Simulation summary

With rev-vdW-DF2, we obtain for cyclo[CH(SiH)CHCHCHCH] adsorbed on Si-terminated CoSi2(111) a net Bader charge on the adsorbate of 0.20 e, a work function change on adsorption (one adsorbate per 1.12 nm²) of -0.70 eV and a highest harmonic wavenumber of the adsorbate of 3138 cm-1.
Calculations on an O atom (bonded to 2 In and 1 Zn; 3.75 Å from the defect) at interstitial H (charge +1; as a hydroxyl; nearest metals Ga at 2.3 Å, Zn at 2.5 Å, Zn at 2.6 Å, Ga at 2.6 Å and Zn at 2.8 Å) in amorphous InGaZnO₄ quenched at 270 K/ps with r2SCAN (remark: not checked against measurements; a learned potential made the glass; includes a lasting rearrangement of the glass; without the cell's charged background, about 0.2 eV higher per unit of positive charge; with the core hole its sign may differ) yield an initial-state O 1s binding-energy shift (relative to its element's mean in the defect-free film) of 0.21 eV and an initial-state O 1s binding-energy shift (relative to the same atom without the defect) of 0.07 eV.
Calculations on a B atom (in BClH2N; bonded to N and Cl, and to O of the surface) of the adsorbed product of the step O-BCl2* + NH3 → O-BCl(NH2)* + HCl (earlier: BCl3 binds at O-H and loses Cl as HCl) on α-cristobalite SiO₂(101) surface with 4.9 single silanol groups per nm² (surface concentration Γ = 0.61 nm⁻²) with HSE06 ΔSCF on r2SCAN+rVV10 geometries (remark: its lab check passed, but had no case like this; the product may have lower forms) yield a core-level B 1s binding energy (from the vacuum level of the adsorbate-free surface, calibrated to one measured line) of 198.42 eV.
Calculations on a single pseudomorphic atomic layer of Rh on Cu(111) with RPBE (remark: the added element's arrangement is assumed) yield a work function of 5.2 eV.